When CO2Ta2W (space group Amm2, #38) is calculated with PET-MAD-S 1.6 (machine-learned potential) (remark: without LO-TO splitting), the highest zone-center phonon frequency is 595 cm⁻¹.
When In2RhY (space group Cmcm, #63) (+1.6% biaxial strain in the (100) plane) is calculated with GGA-PBEsol (remark: without LO-TO splitting), the highest zone-center phonon frequency is 183 cm⁻¹.
We ran r²SCAN on GeTi (space group P4/mmm, #123) (remark: without LO-TO splitting) and found that its highest zone-center phonon frequency is 285 cm⁻¹.
We ran GGA-PBEsol on Hg8SeTe7 (space group P3m1) (remark: without LO-TO splitting) and found that its highest zone-center phonon frequency is 158 cm⁻¹.
When Al6AsP5 (space group P-4m2, #115) (-0.8% uniaxial strain along [001]) is calculated with r²SCAN (remark: without LO-TO splitting), the highest zone-center phonon frequency is 484 cm⁻¹.
When Hf3InN (space group Pm-3m, #221) is calculated with PET-OMat-S (machine-learned potential) (remark: without LO-TO splitting), the highest zone-center phonon frequency is 479 cm⁻¹.
When AlB3N3Sb (space group R3m, #160) is calculated with MACE-MPA-0 (machine-learned potential) (remark: without LO-TO splitting), the highest zone-center phonon frequency is 1135 cm⁻¹.
We ran rVV10 on ZrSnSSe3 (space group P3m1) (at 1.5 GPa) (remark: without LO-TO splitting) and found that its highest zone-center phonon frequency is 291 cm⁻¹.
We ran GGA-PBEsol on Ca3La4O9 (space group R32) (remark: without LO-TO splitting) and found that its highest zone-center phonon frequency is 588 cm⁻¹.
We ran BEEF-vdW on Al2AsIn3Sb4 (space group R3m, #160) (-1% biaxial strain in the (0001) plane) (remark: without LO-TO splitting) and found that its highest zone-center phonon frequency is 335 cm⁻¹.
We ran PET-OMat-S (machine-learned potential) on Ce2N2Se (space group P-3m1) (-3% biaxial strain in the (0001) plane, other dimensions held) (remark: without LO-TO splitting) and found that its highest zone-center phonon frequency is 444 cm⁻¹.
When In3AuBi4 (space group I-42m) is calculated with r²SCAN (remark: without LO-TO splitting), the highest zone-center phonon frequency is 141 cm⁻¹.